| crystal | symmetry | case | method | remark | result | experiment |
|---|---|---|---|---|---|---|
| K2La2V3O10 | I4/mmm | - | CHGNet 0.3.0 (machine-learned potential) | - | lowest zone-center optical phonon frequency (negative if imaginary) 30.68 cm^-1 | - |
| YAg3C | No. 221 | same cell size and shape as ScAg3C | LDA | - | lowest zone-center optical phonon frequency (negative if imaginary) -68.69 cm^-1 | - |
| LiCaPbNbO6 | F-43m | - | PBEsol | - | lowest zone-center optical phonon frequency (negative if imaginary) -217.7 cm^-1 | - |
| ordered Sn0.5Ge0.5Te | No. 160 | - | PBE | - | lowest zone-center optical phonon frequency (negative if imaginary) 56.12 cm^-1 | - |
| CdZn2O3 | Imm2 | +1.5% biaxial strain in the (001) plane | PBEsol | - | lowest zone-center optical phonon frequency (negative if imaginary) 80.14 cm^-1 | - |
| CuAsBr4 | C2/m | - | MACE-MPA-0+D3(BJ) (machine-learned potential) | - | lowest zone-center optical phonon frequency (negative if imaginary) -46.22 cm^-1 | - |
| ZrNbN2 | No. 187 | -1% biaxial strain parallel to (0001) | PBEsol | - | lowest zone-center optical phonon frequency (negative if imaginary) 168.8 cm^-1 | - |
| Ca2GeO4 | No. 186 | - | PBEsol | - | lowest zone-center optical phonon frequency (negative if imaginary) -183.2 cm^-1 | - |
| ordered Sc0.5Al0.5N | No. 187 | same cell size and shape as InAlN2 | PBEsol | - | lowest zone-center optical phonon frequency (negative if imaginary) -286.1 cm^-1 | - |
| Ge3N4 | No. 159 | - | MACE-MPA-0 (machine-learned potential) | - | lowest zone-center optical phonon frequency (negative if imaginary) 114.0 cm^-1 | - |
| CdI2-type MgBr2 | No. 164 | - | PBE+D3(BJ) | - | lowest zone-center optical phonon frequency (negative if imaginary) 93.34 cm^-1; ε∞ (isotropic average) 3.433 | - |
| BaSrPbSnO6 | I-4 | - | PBE | - | lowest zone-center optical phonon frequency (negative if imaginary) -90.88 cm^-1 | - |
| Cd2SeTe | P-4m2 | +2% biaxial strain in the (001) plane | PBEsol | - | lowest zone-center optical phonon frequency (negative if imaginary) 40.77 cm^-1 | - |
| Sn2GeSiO8 | No. 82 | - | PBEsol | - | lowest zone-center optical phonon frequency (negative if imaginary) 97.80 cm^-1; ε∞ (isotropic average) 4.791; long-wavelength index of refraction (isotropic average) 2.189 | - |
| Rb3BiSbCl9 | No. 156 | - | PET-MAD-S 1.6 (machine-learned potential) | - | lowest zone-center optical phonon frequency (negative if imaginary) -39.84 cm^-1 | - |
| 1T-HfSe2 | P-3m1 | +1% biaxial strain in the (0001) plane | LDA | - | lowest zone-center optical phonon frequency (negative if imaginary) 96.47 cm^-1 | - |
| YAlO3 | No. 155 | ε_[1-100] = +2.4%, uniaxial | MACE-MPA-0 (machine-learned potential) | - | lowest zone-center optical phonon frequency (negative if imaginary) 123.7 cm^-1 | - |
| 2H-Ag | - | +1.5% biaxial strain parallel to (0001) | PBE | - | lowest zone-center optical phonon frequency (negative if imaginary) 68.37 cm^-1 | - |
| ferroelectric NaNO2 | - | [001]–[100] shear strain: +4.5% | PET-MAD-S 1.6 (machine-learned potential) | - | lowest zone-center optical phonon frequency (negative if imaginary) 123.4 cm^-1 | - |
| marcasite-type RuSb2 | Pnnm | +1% biaxial strain in the (001) plane | r²SCAN | - | lowest zone-center optical phonon frequency (negative if imaginary) 92.09 cm^-1 | - |
| BiFe2AlO6 | R3 | - | PET-OMat-S (machine-learned potential) | - | lowest zone-center optical phonon frequency (negative if imaginary) 113.8 cm^-1 | - |
| Ba2SrZrTi2O9 | No. 65 | - | MACE-MPA-0 (machine-learned potential) | - | lowest zone-center optical phonon frequency (negative if imaginary) -270.4 cm^-1 | - |
| YAl7N8 | No. 65 | - | SevenNet-0 (machine-learned potential) | - | lowest zone-center optical phonon frequency (negative if imaginary) 119.5 cm^-1 | - |
| Ga2AlAs3 | No. 44 | ε_[010] = +1.6%, uniaxial | PBEsol | - | lowest zone-center optical phonon frequency (negative if imaginary) 75.10 cm^-1 | - |
| BP | No. 187 | - | rev-vdW-DF2 | - | lowest zone-center optical phonon frequency (negative if imaginary) 42.69 cm^-1 | - |
| Si8C7Ge | No. 6 | - | PET-OMAD-S (machine-learned potential) | - | lowest zone-center optical phonon frequency (negative if imaginary) 114.8 cm^-1 | - |
| orthorhombic NaBF4 | - | - | PBE | - | lowest zone-center optical phonon frequency (negative if imaginary) 43.11 cm^-1; ε∞ (isotropic average) 1.748; long-wavelength index of refraction (isotropic average) 1.322 | refractive index = 1.3012 (orthorhombic, at 589 nm, middle principal value) |
| PtAgCuNi | No. 47 | - | SevenNet-l3i5 (machine-learned potential) | - | lowest zone-center optical phonon frequency (negative if imaginary) -56.39 cm^-1 | - |
| Al3P2As | No. 44 | -2.25% uniaxial deformation along [001], cell otherwise fixed | PBEsol | - | lowest zone-center optical phonon frequency (negative if imaginary) 103.3 cm^-1; ε∞ (isotropic average) 8.678 | - |
| ScZnAlO4 | R3m | -3% biaxial strain in the (0001) plane | rigid-ion Morse (force field) | - | lowest zone-center optical phonon frequency (negative if imaginary) 119.8 cm^-1 | - |
| beta-LiAl | - | - | SCAN | doubtful | lowest zone-center optical phonon frequency (negative if imaginary) -252.0 cm^-1 | - |
| C | Fd-3m | -0.75% biaxial strain in the (111) plane | PBE | - | lowest zone-center optical phonon frequency (negative if imaginary) 1295 cm^-1; ε∞ (isotropic average) 5.836; long-wavelength index of refraction (isotropic average) 2.416; birefringence (ne − no) 0.021 | unstrained C (diamond, Fd-3m): electronic permittivity = 5.9, refractive index = 2.418 (at 589 nm, 298 K); unstrained C (graphite, P63/mmc): size of the birefringence = 0.5 (single crystal) |